Ga vacancy near the interface between Al2SiO5 and GaN(0001), interface 1 between Ga-polar GaN (0001) and Al2SiO5, 3.5 Å into the GaN, site with 4 N bonds, ε_F at VBM of GaN, α-Ga reference
functional: HSE06
remark: one site in one model; the defect moves or rebonds away from this site; includes a wider rearrangement of the stack; not converged with the cell's size; a hybrid's energy for a metal is a doubtful reference; not checked against measurements
E_form(q = +3): 1.65 eV
E_form(q = +2): 3.24 eV

interstitial H near the interface of pseudomorphic Si on Si0.75Ge0.25(001), 6.8 Å into the Si from interface 1, bonded to 2 Si at charge +1, bonded to 1 Si at charge -1, Fermi level at the VBM of Si0.75Ge0.25, against H2 molecules
functional: HSE06
remark: one site in one model; its depth differs with its charge; not checked against measurements
E_form(q = +1): 1.04 eV

SiCl3 adsorbed on the Si-terminated NbSi2(10-12) surface precovered with 3.9 Si atoms/nm², slab area 1.53 × 10⁻¹⁴ cm² per cell
functional: optB88-vdW//rev-vdW-DF2
remark: the same calculation in rev-vdW-DF2 missed its lab check on clean surfaces; the surface itself rearranges; the search may have missed a lower arrangement of the layer
formation energy relative to HCl(g), SiH4(g) and H2(g): -3.61 eV
change in E_ads with respect to the pristine surface (positive = less strongly bound): -0.24 eV

atomic H adsorbed on Al-terminated Ni2Al3(10-11)
functional: rev-vdW-DF2
remark: this method missed its lab check
ΔE_f (vs. H2(g)): -0.43 eV